Calculated properties

Compound  Space group  Theory  Result
Lu₁₅ScO₂₄  C2, No. 5  DFT (r2SCAN)  nearest neighbours (Sc–O) 2.12 Å; nearest neighbours (Lu–O) 2.18 Å
Np₂ClF₆  Immm, No. 71  DFT (r2SCAN)  nearest neighbours (Np–F) 2.29 Å; nearest neighbours (Np–Cl) 2.74 Å
Ag3HS2  R-3m  DFT (r2SCAN)  nearest neighbours (H–S) 1.61 Å; nearest neighbours (Ag–S) 2.36 Å
Pd₂Cu₅Si  Pbam, No. 55  DFT (r2SCAN)  nearest neighbours (Pd–Si) 2.41 Å; nearest neighbours (Cu–Cu) 2.54 Å
RbCaVBr6  P312  r2SCAN+U+rVV10  nearest neighbours (V–Br) 2.56 Å; nearest neighbours (Ca–Br) 2.87 Å; nearest neighbours (Rb–Br) 3.36 Å
Sc3TiN4  Cmmm  DFT (r2SCAN)  nearest neighbours (Ti–N) 2.15 Å; nearest neighbours (Sc–N) 2.21 Å
K₂BaHgSb₂  Pmc2₁, No. 26  r2SCAN+rVV10  nearest neighbours (Hg–Sb) 2.96 Å; nearest neighbours (K–Sb) 3.35 Å; nearest neighbours (Ba–Sb) 3.49 Å
C₁₂H₁₃BN₈  P2₁, No. 4  r2SCAN+rVV10  nearest neighbours (H–N) 1.07 Å; nearest neighbours (C–H) 1.08 Å; nearest neighbours (C–N) 1.32 Å; nearest neighbours (B–N) 1.53 Å
AcMg₂Pt  Cmcm, No. 63  DFT (r2SCAN)  nearest neighbours (Mg–Pt) 2.80 Å; nearest neighbours (Ac–Pt) 3.10 Å
Rb₇N₁₂Se  R-3, No. 148  DFT (r2SCAN)  nearest neighbours (N–N) 1.16 Å; nearest neighbours (Rb–N) 2.97 Å; nearest neighbours (Rb–Se) 3.36 Å
FeSiP₆  C2/m, No. 12  DFT (r2SCAN)  nearest neighbours (Fe–P) 2.20 Å; nearest neighbours (P–P) 2.20 Å; nearest neighbours (Si–P) 2.35 Å
Cu₆InSn  P-6m2, No. 187  DFT (r2SCAN)  nearest neighbours (Cu–Cu) 2.56 Å; nearest neighbours (Cu–In) 2.73 Å; nearest neighbours (Cu–Sn) 2.73 Å
Cu₉Au₂Ge  P4/mmm, No. 123  DFT (r2SCAN)  nearest neighbours (Cu–Cu) 2.57 Å; nearest neighbours (Cu–Ge) 2.57 Å; nearest neighbours (Cu–Au) 2.63 Å
Y₂PtGa  P2₁/m, No. 11  DFT (r2SCAN)  nearest neighbours (Pt–Ga) 2.78 Å; nearest neighbours (Y–Pt) 2.94 Å
CaPdZn2  Cmcm  DFT (r2SCAN)  nearest neighbours (Pd–Zn) 2.63 Å; nearest neighbours (Ca–Pd) 2.87 Å
RaTi(PO₄)₂  C2/m, No. 12  DFT (r2SCAN)  nearest neighbours (P–O) 1.52 Å; nearest neighbours (Ti–O) 1.89 Å; nearest neighbours (Ra–O) 2.89 Å
HgSnTeO6  P-31c  DFT (r2SCAN)  nearest neighbours (Te–O) 1.94 Å; nearest neighbours (Sn–O) 2.07 Å; nearest neighbours (Hg–O) 2.40 Å
K₂TiTeS₂  Cmcm, No. 63  r2SCAN+rVV10  nearest neighbours (Ti–S) 2.38 Å; nearest neighbours (Ti–Te) 2.58 Å; nearest neighbours (K–S) 3.20 Å
FrAuGa  Cmce, No. 64  DFT (r2SCAN)  nearest neighbours (Au–Ga) 2.48 Å; nearest neighbours (Fr–Au) 3.79 Å
Li₆Fe₅O₁₂  C2, No. 5  r2SCAN+U  nearest neighbours (Fe–O) 1.84 Å; nearest neighbours (Li–O) 1.97 Å
Rb₃BiCd₂O₆  C2/m, No. 12  DFT (r2SCAN)  nearest neighbours (Bi–O) 2.15 Å; nearest neighbours (Cd–O) 2.36 Å; nearest neighbours (Rb–O) 2.80 Å
CaLa2Ni6  P6/mmm  DFT (r2SCAN)  nearest neighbours (Ni–Ni) 2.30 Å; nearest neighbours (Ca–Ni) 3.07 Å; nearest neighbours (La–Ni) 3.07 Å
Sc₂AuSe  R-3m, No. 166  DFT (r2SCAN)  nearest neighbours (Sc–Se) 2.75 Å; nearest neighbours (Sc–Au) 2.79 Å
SrLa₂Ag₂Al₇  R-3m, No. 166  DFT (r2SCAN)  nearest neighbours (Ag–Al) 2.72 Å; nearest neighbours (Al–Al) 2.79 Å; nearest neighbours (Sr–Ag) 3.31 Å; nearest neighbours (La–Al) 3.32 Å
Zr₃Pd₄Sb₄  Pm, No. 6  DFT (r2SCAN)  nearest neighbours (Pd–Sb) 2.61 Å; nearest neighbours (Zr–Sb) 2.83 Å
Ta5Cr4Fe  P4/mmm  DFT (r2SCAN)  nearest neighbours (Ta–Fe) 2.66 Å; nearest neighbours (Ta–Cr) 2.67 Å
HfFe4Pd  F-43m  DFT (r2SCAN)  nearest neighbours (Fe–Fe) 2.43 Å; nearest neighbours (Fe–Pd) 2.86 Å; nearest neighbours (Hf–Fe) 2.86 Å
SmRe4Si2  P42/mnm  DFT (r2SCAN)  nearest neighbours (Re–Si) 2.45 Å; nearest neighbours (Sm–Si) 3.01 Å
Y₂Zn₁₆Si  R3m, No. 160  DFT (r2SCAN)  nearest neighbours (Zn–Si) 2.49 Å; nearest neighbours (Zn–Zn) 2.52 Å; nearest neighbours (Y–Si) 2.95 Å; nearest neighbours (Y–Zn) 3.10 Å
MoI₃  P2₁/m, No. 11  r2SCAN+U+rVV10  nearest neighbours (I–I) 2.69 Å; nearest neighbours (Mo–I) 2.80 Å
Dy₆SbO₁₂  R-3, No. 148  DFT (r2SCAN)  nearest neighbours (Sb–O) 2.00 Å; nearest neighbours (Dy–O) 2.21 Å
K₂NbBr₄F₂  C2/m, No. 12  r2SCAN+rVV10  nearest neighbours (Nb–F) 1.90 Å; nearest neighbours (Nb–Br) 2.61 Å; nearest neighbours (K–F) 3.15 Å